Hf3NiSi3 (space group C2/m) by DFT-r2SCAN → reflectance at 450 nm 44 %, reflectance at 550 nm 49 %, reflectance at 633 nm 50 %, reflectance at 650 nm 51 %
DyVB4 (space group Pbam) by DFT-r2SCAN → reflectance at 450 nm 45 %, reflectance at 550 nm 46 %, reflectance at 633 nm 47 %, reflectance at 650 nm 48 %
Ag1 P1 Ru1 (space group P4/nmm, #129) by DFT-r2SCAN → reflectance at 450 nm 53 %, reflectance at 550 nm 57 %, reflectance at 633 nm 51 %, reflectance at 650 nm 50 %
Ba1 Ga1 In1 Mg2 (space group I4mm, #107) by DFT-r2SCAN → reflectance at 450 nm 47 %, reflectance at 550 nm 57 %, reflectance at 633 nm 60 %, reflectance at 650 nm 60 %
Hf2 Se1 Zr1 (space group Cmcm, #63) by DFT-r2SCAN → reflectance at 450 nm 48 %, reflectance at 550 nm 55 %, reflectance at 633 nm 56 %, reflectance at 650 nm 57 %
Ca1 Si2 Sr1 Zn2 (space group P-3m1, #164) by DFT-r2SCAN → reflectance at 450 nm 40 %, reflectance at 550 nm 54 %, reflectance at 633 nm 55 %, reflectance at 650 nm 55 %
Cu2 Ni3 Si2 (space group R-3m, #166) by DFT-r2SCAN → reflectance at 450 nm 44 %, reflectance at 550 nm 51 %, reflectance at 633 nm 50 %, reflectance at 650 nm 52 %
O1 Zr2 (space group P312, #149) by DFT-r2SCAN → reflectance at 450 nm 50 %, reflectance at 550 nm 52 %, reflectance at 633 nm 54 %, reflectance at 650 nm 54 %
Sc1 Zr2 (space group C2/c, #15) by DFT-r2SCAN → reflectance at 450 nm 60 %, reflectance at 550 nm 60 %, reflectance at 633 nm 60 %, reflectance at 650 nm 60 %
B2 ScAg (space group Pm-3m, #221) by DFT-r2SCAN → reflectance at 450 nm 38 %, reflectance at 550 nm 31 %, reflectance at 633 nm 43 %, reflectance at 650 nm 46 %
ZrRu2Si2 (space group I4/mmm) by DFT-r2SCAN → reflectance at 450 nm 46 %, reflectance at 550 nm 43 %, reflectance at 633 nm 44 %, reflectance at 650 nm 45 %
Ca2 Se3 Y1 (space group Immm, #71) by r2SCAN+rVV10 → reflectance at 450 nm 13 %, reflectance at 550 nm 7 %, reflectance at 633 nm 4 %, reflectance at 650 nm 3 %
Hf1 Ni4 Zr1 (space group F-43m, #216) by DFT-r2SCAN → reflectance at 450 nm 51 %, reflectance at 550 nm 63 %, reflectance at 633 nm 69 %, reflectance at 650 nm 69 %
Ge2 Ta1 (space group P4/nmm, #129) by DFT-r2SCAN → reflectance at 450 nm 46 %, reflectance at 550 nm 41 %, reflectance at 633 nm 40 %, reflectance at 650 nm 39 %
Nb1 Rh4 Zn3 (space group P4/mmm, #123) by DFT-r2SCAN → reflectance at 450 nm 56 %, reflectance at 550 nm 56 %, reflectance at 633 nm 52 %, reflectance at 650 nm 52 %
Ca1 Sr5 Zn4 (space group P4/mmm, #123) by DFT-r2SCAN → reflectance at 450 nm 60 %, reflectance at 550 nm 59 %, reflectance at 633 nm 65 %, reflectance at 650 nm 65 %
Fe2 Ge1 Si1 (space group P4/mmm, #123) by DFT-r2SCAN → reflectance at 450 nm 49 %, reflectance at 550 nm 51 %, reflectance at 633 nm 55 %, reflectance at 650 nm 53 %
Ba3Cu (space group P4/mmm) by DFT-r2SCAN → reflectance at 450 nm 44 %, reflectance at 550 nm 49 %, reflectance at 633 nm 53 %, reflectance at 650 nm 53 %
Ba1 Cu4 P2 Sn1 (space group P4/mmm, #123) by DFT-r2SCAN → reflectance at 450 nm 31 %, reflectance at 550 nm 42 %, reflectance at 633 nm 48 %, reflectance at 650 nm 49 %
Ag3 Ca2 Ga4 Sn1 (space group P-4m2, #115) by DFT-r2SCAN → reflectance at 450 nm 59 %, reflectance at 550 nm 53 %, reflectance at 633 nm 53 %, reflectance at 650 nm 53 %
Ca1 Ga1 Y1 Zn1 (space group F-43m, #216) by DFT-r2SCAN → reflectance at 450 nm 61 %, reflectance at 550 nm 55 %, reflectance at 633 nm 50 %, reflectance at 650 nm 49 %
Al3 Co2 La5 (space group Cmcm, #63) by DFT-r2SCAN → reflectance at 450 nm 54 %, reflectance at 550 nm 58 %, reflectance at 633 nm 58 %, reflectance at 650 nm 58 %
La5YMg2 (space group I4/mmm) by DFT-r2SCAN → reflectance at 450 nm 66 %, reflectance at 550 nm 66 %, reflectance at 633 nm 67 %, reflectance at 650 nm 67 %
Cu1 Hf5 Sn3 (space group P63/mcm, #193) by DFT-r2SCAN → reflectance at 450 nm 45 %, reflectance at 550 nm 47 %, reflectance at 633 nm 44 %, reflectance at 650 nm 44 %
Cu1 Nb2 Pd3 (space group P4/mmm, #123) by DFT-r2SCAN → reflectance at 450 nm 55 %, reflectance at 550 nm 61 %, reflectance at 633 nm 66 %, reflectance at 650 nm 67 %
Al1 Ga2 Ti1 (space group I4/mmm, #139) by DFT-r2SCAN → reflectance at 450 nm 56 %, reflectance at 550 nm 51 %, reflectance at 633 nm 51 %, reflectance at 650 nm 51 %
IrPdPt (space group P3m1) by DFT-r2SCAN → reflectance at 450 nm 72 %, reflectance at 550 nm 77 %, reflectance at 633 nm 79 %, reflectance at 650 nm 80 %
Cu2ZnMnS4 (space group I-42m) by DFT-r2SCAN → reflectance at 450 nm 22 %, reflectance at 550 nm 12 %, reflectance at 633 nm 4 %, reflectance at 650 nm 3 %
Ga3 Ir2 Sc1 (space group Cmcm, #63) by DFT-r2SCAN → reflectance at 450 nm 47 %, reflectance at 550 nm 53 %, reflectance at 633 nm 56 %, reflectance at 650 nm 56 %
Ga1 Ge1 Pt1 Sc1 (space group Amm2, #38) by DFT-r2SCAN → reflectance at 450 nm 51 %, reflectance at 550 nm 53 %, reflectance at 633 nm 55 %, reflectance at 650 nm 56 %
Pt1 Zr2 (space group Pnma, #62) by DFT-r2SCAN → reflectance at 450 nm 47 %, reflectance at 550 nm 49 %, reflectance at 633 nm 52 %, reflectance at 650 nm 52 %
Bi3 Pd2 Sr3 (space group Cmcm, #63) by r2SCAN+rVV10 → reflectance at 450 nm 43 %, reflectance at 550 nm 39 %, reflectance at 633 nm 41 %, reflectance at 650 nm 42 %